Simulation summary

Task: estimate the DFT-r2SCAN result for potassium lithium aluminum phosphide (K2LiAlP2) (Ibam).
Answer: K_0 31 GPa